Computed values

Formula & Space group & Method & Density [g/cm³] & Mean distance to the nearest neighbour [Å] & Lattice constant a [Å] & Lattice constant c [Å] & Mean distance from the Mo site to its 12 nearest neighbours [Å] & experiment \\
\hline
tetragonal Mo3Ge & P4/mmm & r²SCAN & 9.834 & 2.708 & 4.297 & 3.297 & 2.818 & Mo3Ge (β-W type, Pm-3n): density 9.97 g/cm³ (X-ray density) \\